First-principles data

formula & symmetry & theory & bulk modulus B [GPa] \\
\hline
ordered Mg$_{0.25}$Cd$_{0.5}$Zn$_{0.25}$O & Cm & DFT-PBEsol & 116 \\
AlGaTe3 & Cmc21 & PET-OMat-S+D3(BJ) (machine-learned potential) & 31 \\
BaSrCa$_{2}$Bi$_{2}$O & I4mm & vdW-DF3-opt2 & 41 \\
La$_{2}$PdTe & R$\bar{3}$m & DFT-HSE06 & 56 \\